substitutional B on Ge site 2, coordinated by 2 Ti, 2 Ge and 2 Si, in atomic layer 1 of the Si0.5Ge0.5/amorphous Ti0.50(Si,Ge)0.50 interface (sample 4) by r2SCAN → change in volume relative to the undoped structure -11.1 Å3, remaining energy difference once the dopant is removed 0.00027 eV, magnitude of the residual volume change after removing the dopant 0.11 Å3
Sn for Si in plane 4 (site 1, with 4 Si as neighbours) at a contact of amorphous Zr0.50Si0.50 on Si, sample 2 by r2SCAN → change in volume relative to the undoped structure 7.34 Å3, remaining energy difference once the dopant is removed 0.00066 eV, magnitude of the residual volume change after removing the dopant 0.090 Å3